Computed values

Crystal & Symmetry & System & Functional & Remark & Result \\
\hline
one Ag atom on free-standing monolayer 1T-SnS2 with one S vacancy in the upper face & - & where it lands from above, in a periodic sheet of 47 atoms & r2SCAN+rVV10 & - & energy of the highest occupied state referenced to the atom-side vacuum level -5.29 eV; E$_{LUMO}$ − E$_{vac}$ (atom side) -5.08 eV \\
monoclinic HfO2 & P21/c & La on Hf's site next to interstitial H, charge +1, spin 1/2, about C1 symmetry, nucleus: H with 1 O at 0.98 Å, 1 Hf at 2.33 Å and 1 La at 2.85 Å, part of the defect, 3.95 Å from the atom with the most spin & DFT-HSE06 & - & A$_{iso}$(¹H) -0.02 MHz; ¹H anisotropic hyperfine constant b (A∥ = a + 2b) 0.87 MHz; Voronoi spin population of the atom 0.000 electrons \\
aqueous conversion of [Al(C4H4O6)(H2O)4]⁺ (octahedral, singlet, ligand bound by 1 alcohol O and 1 carboxyl O, protonated at alcohol O and carboxyl O) to [Al(C4H4O6)(H2O)5]⁺ (octahedral, singlet, ligand bound by 1 carboxyl O, protonated at alcohol O ×2) & - & balanced by liquid water; ligand, in any protonation state: L-tartrate & r2SCAN-D4/SMD//B3LYP-D4 with no outer waters & not checked against measurements & ΔG° at 25 °C 13.8 kJ/mol \\
GaAs & F-43m & O on As's site at the intrinsic stacking fault on (111), charge +1, relative to its site in the bulk on the polar fault's lower-energy side & r2SCAN (VASP) & not checked against measurements; uncertain by about 0.005 eV from the potential step across the fault & site energy E$_{site}$ in hexagonal (ABA) stacking at a distance of 0.4 Å from the central plane of the fault in the anion-face direction -0.031 eV; E$_{seg}$ (hexagonal stacking, 2.9 Å from the fault midplane toward the cation face) -0.032 eV; relative energy of the site in a cubic-stacked layer 3.7 Å from the fault centre towards the anion-terminated face 0.012 eV; relative energy of the site in a cubic-stacked layer 10.2 Å from the fault centre towards the anion-terminated face 0.003 eV \\
SiCl$_3$CH$_2$CHCH$_2$ on Ni-terminated delta-Ni$_2$Si(100) (axes b < a < c) & - & - & rev-vdW-DF2 & this method missed its lab check & E$_{ads}$ (negative if bound) -1.75 eV; formation energy referenced to gas-phase CH$_4$, SiH$_4$, HCl and H$_2$ -1.32 eV \\
bilayer of α-In2Se3-type In2S3 (fourfold side up) on α-In2Se3-type In2S3 (fourfold side down) midway between AbBcA BaCcB and AbBcA CbAaC stacking & - & stacking order: bottom → top, anions: uppercase & r2SCAN+rVV10 & not checked against measurements; a layer's own planes slip at some shifts, so it may keep its form only by symmetry & total energy relative to the AbBcA BaCcB stacking 21.46 meV per unit cell; distance from the top atomic plane of the lower layer to the bottom atomic plane of the upper layer 3.131 Å \\
[SbF$_3$(OH)]⁻ in aqueous solution & - & seesaw, S = 0 & ωB97M-V/SMD//B3LYP-D4 with no outer waters & - & q$_{IAO}$(Sb) 1.71 e; average F ligand charge (IAO) -0.72 e; OH ligand charge (IAO) -0.55 e; highest IAO charge on any H atom 0.389 e \\
isolated neutral Mg–P atom pair & - & lowest-lying state found, unrestricted orbitals & scalar-relativistic r2SCAN & - & N$_α$ − N$_β$ at R = 0.5 Å 1; N$_α$ − N$_β$ at R = 0.6 Å 1; N$_α$ − N$_β$ at R = 0.7 Å 1; N$_α$ − N$_β$ at R = 0.8 Å 1; N$_α$ − N$_β$ at R = 0.9 Å 1; N$_α$ − N$_β$ at R = 1 Å 1 \\
atomic O adsorbed on fluorinated bixbyite Y2O3(111), with 9.3 F per nm² & - & adsorbate loading of 0.52 per nm² & r2SCAN+rVV10 & one of several forms of this termination & deformation energy of the surface 0.45 eV; interaction energy of the strained adsorbate and surface in the distortion/interaction analysis -2.91 eV; E$_c$^nl contribution to E$_{ads}$ -0.09 eV; adsorption-induced change in zero-point energy 0.08 eV; highest normal-mode wavenumber of the adsorbate in the harmonic approximation 963 cm^-1 \\
AlEt3 adsorbed on bare monoclinic ZrO2(-111) & - & molecular adsorption, coverage 0.75 nm⁻² & rev-vdW-DF2//r2SCAN+rVV10 & not checked against measurements; counts from the monomer, though the vapour can be largely dimers & adsorption energy E$_{ads}$ (negative = exothermic) -2.18 eV \\
sinoite (Si$_2$N$_2$O) & - & Mg in an interstitial position (Mg$_{\mathrm{i}}$), minimum-energy geometry along the jump path & DFT-r2SCAN & not checked against measurements & minimum eigenvalue of the elastic dipole tensor P(q = +2), electron chemical potential at the VBM (positive for a defect that expands the host) -11.6 eV; intermediate principal value of the elastic dipole tensor (positive = expansive) for charge state +2, Fermi level at the VBM -11.5 eV; highest elastic dipole principal value for the defect with charge +2, Fermi level at the top of the valence band (expansion positive) -9.5 eV \\
gas-phase dissociation ZnCl(hfac)⁻ → ZnCl + hfac⁻ & - & hfac: hexafluoroacetylacetonato & ωB97M-V//ωB97X-D3(BJ) & not checked against measurements & fragmentation energy at 0 K 2.48 eV \\
amorphous In-Ga-O with In:Ga = 3:1 & - & In atom (neighbours O at 2.09, 2.13, 2.16, 2.17 and 2.35 Å; H at 1.90 Å; nearest metal In at 3.05 Å; 1.9 Å from the defect) at interstitial H (charge -1; as H on metal; nearest metals In at 1.9 Å, In at 2.0 Å, In at 3.2 Å, In at 3.4 Å and In at 3.5 Å) & HSE06 ΔSCF on r2SCAN geometries & not checked against measurements; a learned potential made the glass; usually not the lowest form at this charge; without the cell's charged background, about 0.2 eV higher per unit of positive charge & In 3d core-level shift (CLS) from the mean In binding energy in the pristine film -0.36 eV \\
gas-phase reaction TaCl2(OH)3 → TaCl2(OH)2 + OH & - & - & a collision-limit estimate on CCSD(T)//PBE0-D3(BJ) & not checked against measurements & upper-limit estimate of log10(k$_∞$ / s⁻¹) at T = 200 °C -32.5; upper-limit estimate of log10(k$_∞$ / s⁻¹) at T = 300 °C -23.7; upper-limit estimate of log10(k$_∞$ / s⁻¹) at T = 400 °C -17.6 \\
isolated neutral F–Ti atom pair & - & lowest state found, referenced to the free atoms & scalar-relativistic MP2 & not checked against measurements & interaction potential at an internuclear distance of 1.5 Å -4.295 eV \\
gas-phase ion-pair formation e⁻ + La(iPrCp)2 → La(iPrCp)⁺ (rearranged) + iPrCp⁻ + e⁻ & - & - & B2GP-PLYP-D3(BJ)//ωB97X-D3(BJ) & not checked against measurements & thermochemical threshold E$_{th}$(0 K) 7.25 eV \\
isolated neutral Ni–I atom pair & - & lowest-energy state found, zero impact parameter, as a function of c.m. collision energy & scalar-relativistic r2SCAN & not checked against measurements & minimum internuclear distance at a collision energy of 1 eV 1.785 Å; minimum internuclear distance at a collision energy of 3 eV 1.708 Å; minimum internuclear distance at a collision energy of 10 eV 1.551 Å; minimum internuclear distance at a collision energy of 30 eV 1.346 Å; minimum internuclear distance at a collision energy of 100 eV 1.090 Å; minimum internuclear distance at a collision energy of 300 eV 0.868 Å \\
EtI adsorbed on amorphous SiO2 with 4.1 F per nm² & - & molecular adsorption, coverage 0.69 nm⁻² & r2SCAN+rVV10 & one small patch, and a learned potential made the glass; the surface is metastable, as it has a lower form & adsorbate net charge from Bader analysis 0.04 e; shift in the local vacuum level above the surface upon adsorption 0.02 eV \\
gaseous CrS2 & - & name: chromium disulfide & ωB97X-D3(BJ) & - & Hirshfeld charge on Cr 0.50 e; net charge on each S atom from Hirshfeld population analysis -0.25 e; unpaired spin population on chromium from Hirshfeld analysis 3.23; Hirshfeld spin density on each sulfur atom -0.61 \\
the aqueous reaction H2O + GeH(GeH3)(SiH3)2 → GeH4 + GeH(OH)(SiH3)2 & - & undissociated molecules at 1 mol/L in pure water, no explicit solvent & DLPNO-CCSD(T)/CBS//B3LYP-D4 plus ωB97M-V/SMD solvation & checked against only a few measurements & ΔG$_{rxn}$ at 25 °C 28.4 kJ/mol \\
interstitial Mo in amorphous Ni$_{60}$Nb$_{40}$ & - & starting positions at the largest voids, after relaxation, mean over sites & DFT-r2SCAN & a learned potential made the glass & Bader partial charge of molybdenum at rest, not at the saddle point 0.03 e; volume enclosed by the zero-flux surfaces around Mo at its equilibrium site 15.7 Å^3; Mo magmom, relaxed site 0.0 μB; nearest-neighbour distance from Mo at its equilibrium position 2.44 Å \\
Σ37 (743)[-111] symmetric tilt grain boundary in diamond-cubic Si & - & - & DFT-PBEsol & not checked against measurements; may depend on the cell's size & interfacial work of separation 2.32 J/m2 \\
gas-phase dissociative electron attachment e⁻ + Ta(O)Me3 → TaMe3⁻ + O & - & - & B2GP-PLYP-D3(BJ)//ωB97X-D3(BJ) & not checked against measurements; a ground state's spin is unsure; spin-contaminated & thermochemical threshold E$_{th}$(0 K) 8.64 eV \\
isolated neutral Sr–Xe atom pair & - & lowest-lying state found, unrestricted orbitals & scalar-relativistic r2SCAN & - & N$_α$ − N$_β$ at R = 1.6 Å 0.00; N$_α$ − N$_β$ at R = 1.8 Å 0.00; N$_α$ − N$_β$ at R = 2 Å 0.00; N$_α$ − N$_β$ at R = 2.2 Å 0.00; N$_α$ − N$_β$ at R = 2.4 Å 0.00; N$_α$ − N$_β$ at R = 2.6 Å 0.00 \\
bare Cu(111) & - & reaction Ru(dmbd)(CO)3 → Ru(dmbd)(CO)2* + CO* (Ru(dmbd)(CO)3 = tricarbonyl(2,3-dimethylbutadiene)ruthenium) at a full inhibitor layer of ethanol (bound by EtOH → C2H5O* + ½ H2; 4.7 per nm²), 1.48 nm² cell, gas at 10 Pa & transition-state theory on rev-vdW-DF2//r2SCAN+rVV10 & not checked against measurements; from a constrained structure, not a true saddle; the inhibitors move aside, over an unknown barrier; with estimated vibrations & activation energy of the reaction from the adsorbed state, from the local Arrhenius slope at 250 °C 1.30 eV; base-10 logarithm of the unimolecular rate constant from the adsorbed state in s⁻¹ at 250 °C -1.4; log10 of the gross forward rate per site in s⁻¹ at 250 °C, not corrected for the reverse reaction -13.4 \\
4H-SiC & - & vanadium-on-Si substitution next to H in an interstitial position, 4H host, defect with charge 0 and Cs point-group symmetry & DFT-r2SCAN & - & H-C bond distance at the defect site 1.110 Å; total magnetic moment (spin contribution) 2 μB \\
thermal ALD of RuSi on Ru/Si-terminated CsCl-type RuSi(110) from Ru(EtCp)2, then SiH3N(CH3)2 & - & doses: 10 Pa for 2 s then 100 Pa for 10 s, with 5 s purges & a mean-field microkinetic model on r2SCAN+rVV10//rev-vdW-DF2 (worse than guessing on published processes) & this model missed its lab check; growth from the precursor alone may be false; the model has no sink for the precursor's carbon, so any that stays limits growth; no growth of RuSi, with solid SiC favoured; that may be false, as this functional puts deposition too far uphill & net growth per cycle (GPC) of Ru at 300 °C 0.00 atoms/nm²; net growth per cycle (GPC) of Si at 300 °C 0.00 atoms/nm² \\
dissociative ionization of gaseous SnF$_3$Br into SnF$_3$ + Br⁺ + 2 e⁻ by electron impact & - & - & CCSD(T)//ωB97X-D3(BJ) & not checked against measurements & thermochemical threshold E$_{th}$(0 K) 14.78 eV \\
SiBr$_3$N(CH$_3$)$_2$* → N(CH$_3$)$_2$* + SiBr$_3$* on hex. MoSi$_2$(10$\bar{1}$1) (Si-term.) & - & - & harmonic transition-state theory on rev-vdW-DF2 & this method missed its lab check on barriers; a lower path, on which other bonds change too, may exist & log10 of the rate constant of the forward reaction in s⁻¹ at 200 °C -1.6; log10 of the rate constant of the forward reaction in s⁻¹ at 300 °C 1.0; log10 of the rate constant of the forward reaction in s⁻¹ at 400 °C 2.8; log10 γ at 300 °C, γ = reaction probability per gas-surface collision -11.2 \\
reaction Cu(cod)* → Cu(cyclo[CH2CH2CHCHCH2CHCHCH])* + H* on Al-terminated θ-CuAl2(001) & - & cod: 1,5-cyclooctadiene & optB88-vdW//rev-vdW-DF2 & this method puts whole depositions too far uphill & reaction energy with each species adsorbed separately 0.06 eV \\
I_N defect in a freestanding h-BN monolayer & - & - & rev-vdW-DF2 & the conduction band edge is a weakly bound state; such values missed their lab check & (2+/1+) thermodynamic transition level below the conduction band edge 5.59 eV; (1+/0) thermodynamic transition level below the conduction band edge 4.77 eV; (0/1-) thermodynamic transition level below the conduction band edge 0.06 eV \\
TiO + Br channel of gas-phase TiOBr dissociation & - & - & B2GP-PLYP-D3(BJ)//ωB97X-D3(BJ) & not checked against measurements & BDE(0 K) 4.00 eV \\